Calculated properties

## Sr2CuO3 (space group Immm), C substituting for O (next to 1 Cu), 1 in 15
DFT-PBEsol results
D(E) averaged from about 0.4 eV below to about 0.4 eV above E$_F$: 0.265 states/eV per atom

## Au$_3$Ga$_6$Sr$_2$ (space group P31m, #157), neutral interstitial Ga, 33-atom cell
DFT (r2SCAN) results
D(E) averaged from about 0.4 eV below to about 0.4 eV above E$_F$: 0.360 states/eV per atom

## Al$_4$NiPtRu$_2$ (space group P4/mmm, #123)
DFT-PBEsol results
D(E) averaged from about 0.4 eV below to about 0.4 eV above E$_F$: 0.319 states/eV per atom

## Bi$_2$PdZr$_6$ (space group P31m, #157), Cd-for-Bi substitution, 1 in 6
DFT (r2SCAN) results
D(E) averaged from about 0.4 eV below to about 0.4 eV above E$_F$: 0.795 states/eV per atom

## MoNTa (space group P4/nmm, #129), Fe-for-Mo substitution, 1 in 8
DFT (LDA) results
D(E) averaged from about 0.4 eV below to about 0.4 eV above E$_F$: 0.386 states/eV per atom
total magnetic moment per cell: 0.002 μ_B
largest on-site spin moment: 0.002 μ_B

## LaCu10In (space group Pmmm)
r2SCAN+SOC results
D(E) averaged from about 0.4 eV below to about 0.4 eV above E$_F$: 0.389 states/eV per atom

## Ag$_3$AuY$_4$ (space group P4/mmm, #123), neutral Y on the Au site, 32-atom cell
r2SCAN+SOC results
D(E) averaged from about 0.4 eV below to about 0.4 eV above E$_F$: 0.826 states/eV per atom

## Al$_3$Hf$_3$Rh$_2$ (space group P-62m, #189), neutral interstitial H, 24-atom cell
r2SCAN+D3(BJ)+SOC results
D(E) averaged from about 0.4 eV below to about 0.4 eV above E$_F$: 0.402 states/eV per atom

## CuAl2-type CuIn$_2$ (space group I4/mcm, #140)
r2SCAN+D3(BJ) results
D(E) averaged from about 0.4 eV below to about 0.4 eV above E$_F$: 0.351 states/eV per atom

## CNTa$_2$ (space group P-6m2, #187), neutral interstitial B, 32-atom cell
DFT (r2SCAN) results
D(E) averaged from about 0.4 eV below to about 0.4 eV above E$_F$: 0.375 states/eV per atom

## BaGa$_4$Pd$_3$ (space group P4/mmm, #123), neutral Ga monovacancy, 32-atom cell
r2SCAN+SOC results
D(E) averaged from about 0.4 eV below to about 0.4 eV above E$_F$: 0.425 states/eV per atom

## B$_2$Ti$_2$V (space group P4/mbm, #127), neutral Ti on the vanadium site, 30-atom cell
DFT (r2SCAN) results
D(E) averaged from about 0.4 eV below to about 0.4 eV above E$_F$: 0.854 states/eV per atom

## Se$_{12}$Ta$_7$ (space group C2/m, #12)
r2SCAN+D3(BJ) results
D(E) averaged from about 0.4 eV below to about 0.4 eV above E$_F$: 0.460 states/eV per atom

## CaP$_2$Pd$_2$ (space group P2/m, #10), neutral Ca monovacancy, 30-atom cell
DFT-PBEsol results
D(E) averaged from about 0.4 eV below to about 0.4 eV above E$_F$: 0.400 states/eV per atom

## La$_3$Pd$_4$ (space group R-3, #148)
vdW-DF2 results
D(E) averaged from about 0.4 eV below to about 0.4 eV above E$_F$: 0.619 states/eV per atom

## Ga$_4$Rh$_3$ (space group R-3m, #166), neutral Rh monovacancy (11-fold site), 28-atom cell
DFT (r2SCAN) results
D(E) averaged from about 0.4 eV below to about 0.4 eV above E$_F$: 0.377 states/eV per atom

## A15 IrNb$_3$, Sn-for-Ir substitution, 1 in 8
hybrid DFT (HSE06) results
D(E) averaged from about 0.4 eV below to about 0.4 eV above E$_F$: 0.576 states/eV per atom

## N$_4$TiW$_3$ (space group Imm2, #44), neutral W monovacancy (site 1 of 2), 32-atom cell
HSEsol results
D(E) averaged from about 0.4 eV below to about 0.4 eV above E$_F$: 0.160 states/eV per atom

## La$_6$SSn$_2$Te$_3$ (space group P-1, #2), neutral Sn on the Te site (site 1 of 2), 36-atom cell
hybrid DFT (HSE06) results
D(E) averaged from about 0.4 eV below to about 0.4 eV above E$_F$: 0.269 states/eV per atom

## InRu$_3$V$_2$ (space group P4/mmm, #123), neutral Ru monovacancy (4-fold site), 24-atom cell
vdW-DF3-opt1 results
D(E) averaged from about 0.4 eV below to about 0.4 eV above E$_F$: 0.870 states/eV per atom

## Mo$_3$W$_4$ (space group R3m, #160), neutral W monovacancy (next to 5 Mo and 3 W), 28-atom cell
DFT-PBEsol results
D(E) averaged from about 0.4 eV below to about 0.4 eV above E$_F$: 0.547 states/eV per atom

## HfK$_2$O$_6$Ta (space group Fm-3m, #225), Y-for-K substitution, 1 in 8
DFT-PBEsol results
D(E) averaged from about 0.4 eV below to about 0.4 eV above E$_F$: 0.373 states/eV per atom

## Ca$_2$Ga$_3$Ir$_4$Sn (space group P-4m2, #115), neutral Sn on the Ir site (site 2 of 3), 30-atom cell
DFT (LDA) results
D(E) averaged from about 0.4 eV below to about 0.4 eV above E$_F$: 0.443 states/eV per atom

## GaHfTa (space group Ima2, #46)
DFT (LDA) results
D(E) averaged from about 0.4 eV below to about 0.4 eV above E$_F$: 0.517 states/eV per atom

## NdRhSi3 (space group I4mm)
HISS results
D(E) averaged from about 0.4 eV below to about 0.4 eV above E$_F$: 0.239 states/eV per atom
near-E$_F$ spin polarization: 0.26 %
largest on-site spin moment: 3.018 μ_B

## AuV (space group P4/nmm, #129)
MS-PBEl results
D(E) averaged from about 0.4 eV below to about 0.4 eV above E$_F$: 1.018 states/eV per atom

## Yb5Si3 (space group P63/mcm)
DFT (r2SCAN) results
remark: doubtful
D(E) averaged from about 0.4 eV below to about 0.4 eV above E$_F$: 7.831 states/eV per atom

## YZr2Zn (space group P4mm), neutral Y vacancy, 32-atom cell
HSEsol results
D(E) averaged from about 0.4 eV below to about 0.4 eV above E$_F$: 0.717 states/eV per atom

## CoNi$_2$RuSi$_8$ (space group I4/mmm, #139)
hybrid DFT (HSE06) results
D(E) averaged from about 0.4 eV below to about 0.4 eV above E$_F$: 0.215 states/eV per atom

## SrAg6Sn2 (space group P4/mmm), neutral Sr vacancy, 36-atom cell
DFT-PBEsol results
D(E) averaged from about 0.4 eV below to about 0.4 eV above E$_F$: 0.335 states/eV per atom

## Mg$_6$Pd$_5$Sn (space group C2/m, #12)
rev-vdW-DF2 results
D(E) averaged from about 0.4 eV below to about 0.4 eV above E$_F$: 0.353 states/eV per atom

## AuCu$_4$U (space group F-43m, #216), Zn-for-Cu substitution, 25% Zn
DFT (r2SCAN) results
remark: not the ground state
D(E) averaged from about 0.4 eV below to about 0.4 eV above E$_F$: 0.541 states/eV per atom
near-E$_F$ spin polarization: 69.04 %
total magnetic moment per cell: 2.097 μ_B
largest on-site spin moment: 2.039 μ_B